Computed values

Calculations on H_i in a-In-Ga-Zn-O (In:Ga:Zn = 1:3:6) (averaged over samples) with HSE06 (relaxed in HSE06) + transition-state theory with r2SCAN prefactors (remark: a learned potential made the glass; the activation energy is too high, to judge by measurements) yield an effective activation energy of defect diffusion, charge state +1, 100 to 400 °C of 1.13 eV.
Calculations on F_i in AlMo3 in Pm-3n, cubic (1 bar F2 atmosphere, in the absence of compound formation) with RPBE on rescaled r2SCAN geometries (remark: not checked against measurements) yield a log₁₀ ceq (dissolved F atoms per host atom, T = 100 °C) of -26.3, a log₁₀ ceq (dissolved F atoms per host atom, T = 400 °C) of -16.4 and a log₁₀ ceq (dissolved F atoms per host atom, T = 800 °C) of -11.7.
Calculations on a 5-layer stack of WSe2 in AbA BcB AbA BaB AcA stacking (sites lettered from the bottom, anions in capitals) with rev-vdW-DF2 with spin-orbit coupling (remark: not checked against measurements) yield an electrostatic potential offset of layer 2 relative to layer 1 (averaged over each layer's atoms, layers labelled from the bottom) of -40.2 mV, an electrostatic potential offset of layer 3 relative to layer 2 (averaged over each layer's atoms, layers labelled from the bottom) of 49.6 mV, an electrostatic potential offset of layer 4 relative to layer 3 (averaged over each layer's atoms, layers labelled from the bottom) of -0.1 mV and an electrostatic potential offset of layer 5 relative to layer 4 (averaged over each layer's atoms, layers labelled from the bottom) of -60.0 mV.
Calculations on Ni_Si in 4H-silicon carbide in P6_3mc, hexagonal (polytype 4H, defect charge -2, total spin 1, occupying the hexagonal silicon lattice site, point group close to C3v) with DD-PBE0 on HSE06 geometries yield a total carbon spin population of 0.46 electrons, a total nickel spin population of 1.41 electrons and a total silicon spin population of 0.12 electrons.